Simulation summary

InZn₃Sc₂ (Fmmm) was studied in r2SCAN meta-GGA (remark: metallic, and in good metals electrons carry most of the heat), where its bulk over shear modulus equals 1.48, its longitudinal sound speed equals 5.09 km/s, its transverse sound speed equals 3.03 km/s, its mean sound speed equals 3.36 km/s, its Debye temperature equals 378 K and its minimum lattice thermal conductivity equals 0.89 W/(m K).
Within HSE06 hybrid DFT, C7H6AgN5 (P21/c) is found to have a calculated least direct gap of 3.86 eV and a calculated band gap with spin-orbit coupling of 3.85 eV.
GaNi₂Mg₃La₂ (Cm) was studied in r2SCAN meta-GGA, where its bulk modulus equals 60 GPa.
Within r2SCAN meta-GGA, GaScNa₂Cs₄F₁₂ (R3̄m) is found to have an electrons per atom (filled shells, Ga 4p) of 0.6, a band centre from the valence band top (filled shells, Ga 4p) of -2.40 eV, an electrons per atom (filled shells, F 2p) of 5.7 and a band centre from the valence band top (filled shells, F 2p) of -0.87 eV.
PtCoBa₂N (P4/mmm) was studied in r2SCAN meta-GGA, where its interband ε2 (0.5 eV) equals 14, its interband ε2 (0.75 eV) equals 11, its interband ε2 (1 eV) equals 11, its interband ε2 (1.25 eV) equals 12, its interband ε2 (1.5 eV) equals 11 and its interband ε2 (2 eV) equals 16.
Ba2SnBi4 (I4/mmm) was studied in r2SCAN+rVV10, where its mean Bader charge (Ba) equals 1.20 e, its mean Bader charge (Sn) equals -0.26 e and its mean Bader charge (Bi) equals -0.53 e.
Within r2SCAN+rVV10 shifted to the HSE06 gap, Bi₂Mg₄FrSb (P4/mmm) is found to have a refractive index at 589 nm (across c) of 3.68 and a refractive index at 589 nm (along c) of 3.71.
Within r2SCAN+rVV10, SnPbTlBr₅ (C2/c) is found to have a calculated least direct gap of 2.83 eV and a calculated band gap with spin-orbit coupling of 2.15 eV.
Within HSE06 hybrid DFT, Bi₂ZnSrNa₂ (Pmc2₁) is found to have a calculated band gap with spin-orbit coupling of 0.00 eV.
Ni₂Y₆Sb (Immm) was studied in r2SCAN meta-GGA, where its reflectance (450 nm) equals 48 %, its reflectance (550 nm) equals 47 %, its reflectance (633 nm) equals 50 % and its reflectance (650 nm) equals 51 %.
La17Al4Ge9N33 (F-43m) was studied in r2SCAN meta-GGA, where its electron density of states mass equals 1.6 m_e, its effective density of conduction states at 300 K equals 5.2e+19 per cm³, its distance to the next conduction band equals 0.00 eV, its hole mass equals 1.7 m_e, its hole density of states mass equals 1.7 m_e and its effective density of valence states at 300 K equals 5.5e+19 per cm³.
Rh₂Mg₃La₂ (C2/m) was studied in r2SCAN meta-GGA, where its elastic constant (C11) equals 81.1 GPa, its elastic constant (C12) equals 57.2 GPa, its elastic constant (C13) equals 40.9 GPa, its elastic constant (C22) equals 87.0 GPa, its elastic constant (C23) equals 61.1 GPa and its elastic constant (C33) equals 78.8 GPa.